Computed values

At the DFT (r2SCAN) level, Mg on Hf's site next to Ti on Hf's site in HfZrO4 (space group Pc) (an ordered alloy, in its lowest form at each charge) (remark: the pair may not be bound; the supercell may bias an open shell's anisotropy; not checked against measurements) shows a P_min (q = -3, E_F at VBM), lowest principal value of the elastic dipole tensor P_ij (P > 0 for expansion) of -2.2 eV, an intermediate principal value of the elastic dipole tensor (positive = expansive) for charge state -3, Fermi level at the VBM of 6.9 eV and a largest principal value of the elastic dipole tensor in charge state -3 with the Fermi level at the VBM (positive for lattice expansion) of 7.9 eV.
According to DFT (r2SCAN), the Si-Sn pair (Si_Hf–Sn_Hf) in monoclinic hafnium oxide (ground-state configuration in each charge state) (remark: not checked against measurements) has a lowest principal value of the force dipole tensor at defect charge q = 0 (positive when it dilates the crystal) of -8.5 eV, a median of the three elastic dipole tensor eigenvalues for the defect with charge 0 (positive when the crystal tends to expand) of 0.0 eV and an elastic dipole tensor, max. principal value (q = 0, > 0 for expansion) of 12.8 eV.
According to DD-r2SCAN, the Al-vacancy pair (Al_Ge–V_O) in rutile germanium dioxide (space group P42/mnm, No. 136) (ground-state configuration in each charge state) (remark: not checked against measurements) has a P_min (q = +1, E_F at VBM), lowest principal value of the elastic dipole tensor P_ij (P > 0 for expansion) of -5.8 eV, an intermediate principal value of the elastic dipole tensor (positive = expansive) for charge state +1, Fermi level at the VBM of 3.6 eV and a largest principal value of the elastic dipole tensor in charge state +1 with the Fermi level at the VBM (positive for lattice expansion) of 9.3 eV.
At the DFT (r2SCAN) level, Fe at a substitutional site in diamond (carbon) (ground-state configuration in each charge state) shows a P_min (q = -1, E_F at VBM), lowest principal value of the elastic dipole tensor P_ij (P > 0 for expansion) of 21.0 eV, an intermediate principal value of the elastic dipole tensor (positive = expansive) for charge state -1, Fermi level at the VBM of 21.0 eV and a largest principal value of the elastic dipole tensor in charge state -1 with the Fermi level at the VBM (positive for lattice expansion) of 31.5 eV.
According to hybrid DFT (HSE06), interstitial Br in zinc-blende aluminum arsenide (space group F-43m, No. 216) (in the lowest-lying minimum on its diffusion path) (remark: not checked against measurements) has a P_min (q = +1, E_F at VBM), lowest principal value of the elastic dipole tensor P_ij (P > 0 for expansion) of 6.0 eV, an intermediate principal value of the elastic dipole tensor (positive = expansive) for charge state +1, Fermi level at the VBM of 7.6 eV and a largest principal value of the elastic dipole tensor in charge state +1 with the Fermi level at the VBM (positive for lattice expansion) of 23.2 eV.
At the hybrid DFT (HSE06) level, interstitial In in cubic yttrium oxide (space group Ia-3, No. 206) (in the lowest-lying minimum on its diffusion path) (remark: not checked against measurements) shows a P_min (q = +3, E_F at VBM), lowest principal value of the elastic dipole tensor P_ij (P > 0 for expansion) of 9.9 eV, an intermediate principal value of the elastic dipole tensor (positive = expansive) for charge state +3, Fermi level at the VBM of 9.9 eV and a largest principal value of the elastic dipole tensor in charge state +3 with the Fermi level at the VBM (positive for lattice expansion) of 12.3 eV.
At the DD-r2SCAN level, the F-F pair (F_O–F_O) in sinoite (disilicon dinitride oxide) (ground-state configuration in each charge state) (remark: not checked against measurements) shows a lowest principal value of the force dipole tensor at defect charge q = 0 (positive when it dilates the crystal) of -16.0 eV, a median of the three elastic dipole tensor eigenvalues for the defect with charge 0 (positive when the crystal tends to expand) of -1.5 eV and an elastic dipole tensor, max. principal value (q = 0, > 0 for expansion) of 1.0 eV.
At the DD-r2SCAN level, the Sc-vacancy pair (Sc_Ga–V_Ga) in alpha-gallium nitride (ground-state configuration in each charge state) (remark: the spin is unsure; not checked against measurements) shows a lowest principal value of the force dipole tensor at defect charge q = 0 (positive when it dilates the crystal) of 8.1 eV, a median of the three elastic dipole tensor eigenvalues for the defect with charge 0 (positive when the crystal tends to expand) of 13.6 eV and an elastic dipole tensor, max. principal value (q = 0, > 0 for expansion) of 13.7 eV.
At the DFT (r2SCAN) level, the B-Mg pair (B_Si–Mg_Si) in 4H-silicon carbide (ground-state configuration in each charge state) (remark: not checked against measurements) shows a P_min (q = -2, E_F at VBM), lowest principal value of the elastic dipole tensor P_ij (P > 0 for expansion) of -2.6 eV, an intermediate principal value of the elastic dipole tensor (positive = expansive) for charge state -2, Fermi level at the VBM of 0.0 eV and a largest principal value of the elastic dipole tensor in charge state -2 with the Fermi level at the VBM (positive for lattice expansion) of 8.2 eV.
At the DFT (r2SCAN) level, N on O's site next to Nb on Zr's site in monoclinic ZrO2 (space group P21/c) (in its lowest form at each charge) (remark: the pair may not be bound; the supercell may bias an open shell's anisotropy; not checked against measurements) shows a P_min (q = -2, E_F at VBM), lowest principal value of the elastic dipole tensor P_ij (P > 0 for expansion) of 1.3 eV, an intermediate principal value of the elastic dipole tensor (positive = expansive) for charge state -2, Fermi level at the VBM of 1.5 eV and a largest principal value of the elastic dipole tensor in charge state -2 with the Fermi level at the VBM (positive for lattice expansion) of 11.1 eV.
According to hybrid DFT (HSE06), the Sn-vacancy pair (Sn_In–V_In) in cubic indium phosphide (space group F-43m, No. 216) (ground-state configuration in each charge state) has a P_min (q = -1, E_F at VBM), lowest principal value of the elastic dipole tensor P_ij (P > 0 for expansion) of -9.0 eV, an intermediate principal value of the elastic dipole tensor (positive = expansive) for charge state -1, Fermi level at the VBM of -6.0 eV and a largest principal value of the elastic dipole tensor in charge state -1 with the Fermi level at the VBM (positive for lattice expansion) of -5.2 eV.
According to DD-r2SCAN, the Hf-Li pair (Hf_Al–Li_Al) in 2H-aluminum nitride (ground-state configuration in each charge state) (remark: not checked against measurements) has a P_min (q = -1, E_F at VBM), lowest principal value of the elastic dipole tensor P_ij (P > 0 for expansion) of -1.7 eV, an intermediate principal value of the elastic dipole tensor (positive = expansive) for charge state -1, Fermi level at the VBM of 21.5 eV and a largest principal value of the elastic dipole tensor in charge state -1 with the Fermi level at the VBM (positive for lattice expansion) of 23.3 eV.
According to DFT (r2SCAN), the S-Na pair (S_O–Na_i) in α-quartz silica (space group P3221, No. 154) (ground-state configuration in each charge state) (remark: the supercell may bias an open shell's anisotropy; not checked against measurements) has a lowest principal value of the force dipole tensor at defect charge q = 0 (positive when it dilates the crystal) of 4.3 eV, a median of the three elastic dipole tensor eigenvalues for the defect with charge 0 (positive when the crystal tends to expand) of 10.4 eV and an elastic dipole tensor, max. principal value (q = 0, > 0 for expansion) of 14.9 eV.
At the DFT (r2SCAN) level, the Ag-Si pair (Ag_Zn–Si_Zn) in wurtzite zinc oxide (ground-state configuration in each charge state) (remark: not checked against measurements) shows a P_min (q = +1, E_F at VBM), lowest principal value of the elastic dipole tensor P_ij (P > 0 for expansion) of 4.3 eV, an intermediate principal value of the elastic dipole tensor (positive = expansive) for charge state +1, Fermi level at the VBM of 4.7 eV and a largest principal value of the elastic dipole tensor in charge state +1 with the Fermi level at the VBM (positive for lattice expansion) of 7.3 eV.